Calculated properties

- B2 CoFe [#221]: DFT-PBE electronic density of states near the Fermi level (within about 0.2 eV) 0.720 states/eV per atom, Fermi-surface average of vF 3.878 10⁵ m/s, DOS spin polarization near EF -56.55 %, largest local magnetic moment (spin contribution) 2.750 μ_B; vs experiment: ordered moment 3.05 μB (ordered CsCl type, for Fe, approximate)
- AlGaMn2 [#47], ↑↓↑↓ spin stacking of (100) planes: DFT-r2SCAN electronic density of states near the Fermi level (within about 0.4 eV) 0.654 states/eV per atom, largest local magnetic moment (spin contribution) 3.123 μ_B